First-principles data

| crystal | symmetry | system | theory | density-of-states mass of the holes by G0W0 [mₑ] |
|---|---|---|---|---|
| AlYCa3GeTe2O14 | C2/m, #12 | start: r²SCAN, carriers: holes | G₀W₀@r2SCAN, with spin-orbit coupling where it matters, at 300 K | 3.55 |